Simulation summary

We ran RPBE on a threefold-coordinated Si with two C and one O neighbours near the SiO₂/3C-SiC(001) interface (0.8 Å into the 3C-SiC from interface 1, total charge 0, reaction: Si• + H2O → Si-OH + H) (remark: one path at one site in one model; the bonds that change differ from those named; a higher saddle may be missing; more than one step, with one saddle converged; not checked against measurements) and found that its activation energy of the forward reaction is 2.56 eV.
We ran r2SCAN+rVV10 on a vacant O site near the interface of SiO₂ on both polar faces of GaN (1.2 Å into the amorphous SiO2 from interface 1, the Ga face, (0001), of GaN against SiO2, total charge 0, reaction: the O vacancy + H2 → 2 H on its cations) (remark: one path at one site in one model; more than one step, with one saddle converged; not checked against measurements) and found that its activation energy of the forward reaction is 1.62 eV and its back-reaction barrier, Eb,rev is 2.46 eV.
We ran HISS on a Si dangling bond (backed by three Si, a model of the Pb1 centre) near the interface of SiO2 on Si(001) (model 3) (1.0 Å into the Si from interface 1, total charge 0, reaction: Si-H → H in one of that atom's back bonds) (remark: one path at one site in one model; the same calculation in HSE06 missed its lab check) and found that its activation energy of the forward reaction is 2.10 eV, its back-reaction barrier, Eb,rev is 0.10 eV and its energy difference between final and initial states, E_f − Ei is 2.00 eV.
When the •Si≡O3 defect near the interface of SiO₂ on Si-strained Si₀.₅Ge₀.₅(001) (3.6 Å into the amorphous SiO2 from interface 2, total charge 0, reaction: Si-H → bare Si + H on a nearby anion) is calculated with r²SCAN (remark: one path at one site in one model; the same calculation in HSE06 missed its lab check), the activation energy of the forward reaction is 3.71 eV, the back-reaction barrier, Eb,rev is 1.14 eV and the energy difference between final and initial states, E_f − Ei is 2.57 eV.